DFT results

We ran r2SCAN with HSE06 band edges on Mg vacancy in antifluorite Mg2Sn (space group Fm-3m) (in the growth that favours it most) and found that its formation energy in the 0 charge state with the Fermi level at the valence band maximum is 1.15 eV, its formation energy in the -1 charge state with the Fermi level at the valence band maximum is 1.16 eV and its formation energy in the -2 charge state with the Fermi level at the valence band maximum is 1.22 eV. We ran r2SCAN+rVV10 with HSE06 band edges on an In-for-Cd substitution in rhombohedral ordered Mg0.5Cd0.5Te (space group R3m) (in the growth that favours it most) and found that its formation energy in the +1 charge state with the Fermi level at the valence band maximum is -0.98 eV and its formation energy in the -1 charge state with the Fermi level at the valence band maximum is 2.91 eV. When an O-for-N substitution in cubic N12P6SZn4 (space group I-43m) (in equilibrium with the phases into which the crystal would decompose) is calculated with r2SCAN with HSE06 band edges, the formation energy in the +1 charge state with the Fermi level at the valence band maximum is -1.92 eV, the formation energy in the 0 charge state with the Fermi level at the valence band maximum is 2.68 eV and the formation energy in the -1 charge state with the Fermi level at the valence band maximum is 6.22 eV. When a Ca antisite on the Sr site in orthorhombic CaP2Sr2 (space group Ibam) (in the growth that favours it most) is calculated with r2SCAN+rVV10 with HSE06 band edges, the formation energy in the +3 charge state with the Fermi level at the valence band maximum is 1.09 eV, the formation energy in the +2 charge state with the Fermi level at the valence band maximum is 0.72 eV, the formation energy in the 0 charge state with the Fermi level at the valence band maximum is 0.36 eV and the formation energy in the -1 charge state with the Fermi level at the valence band maximum is 2.54 eV.